DFT results

Mg3Y3AgSi2 [No. 189]; GGA-PBEsol (remark: doubtful); intrinsic resistivity at 300 K: 52.9 uOhm cm
CaZn3Ge [No. 107]; r²SCAN (remark: doubtful: it relaxed to a cell whose proportions differ from the given one's by over 8%); intrinsic resistivity at 300 K: 13.8 uOhm cm